DFT results

Formula & System & Functional & Remark & Result \\
\hline
hydrogenated amorphous silicon carbonitride (a-SiCN:H, 21 at.% H, Si46N32C26H28 cell) & one Ar atom, at one cell's bottleneck, in a ring of 9 Si, 4 C and 5 N atoms, centred 1.34 Å from the nearest atom of the undisturbed glass, closest contact Ar to H 2.05 Å & PBE0-D3(BJ) on r²SCAN+rVV10 geometries & not checked against measurements; the glass is a bond-switching model & permeation barrier (highest point on the lowest-barrier path through the glass, relative to the free gas) 2.52 eV; Ea for diffusion (highest transition state on the easiest route through the glass vs. the most stable site) 2.41 eV \\
SiO2 in the amorphous state & one H2 molecule, at one cell's bottleneck, in a ring of 7 Si and 7 O atoms, centred 2.05 Å from the nearest atom of the undisturbed glass, closest contact H to O 2.40 Å & r²SCAN+rVV10 & not checked against measurements; a learned potential made the glass & permeation barrier (highest point on the lowest-barrier path through the glass, relative to the free gas) 0.27 eV; Ea for diffusion (highest transition state on the easiest route through the glass vs. the most stable site) 0.39 eV; ΔZPE (permeation barrier) 0.11 eV \\